DFT results

According to r2SCAN, interstitial H near the interface of SiO2 on the polar faces of 4H-SiC (model 3) (4.7 Å into the 4H-SiC from interface 2, the C face, (000-1), of 4H-SiC against SiO2, bonded to 1 C at charge +1, bonded to 3 Si at charge -1) (remark: one site in one model; the same calculation in HSE06 missed its lab check) has a transition level above valence band of 4H-SiC (+1/-1) of 1.43 eV.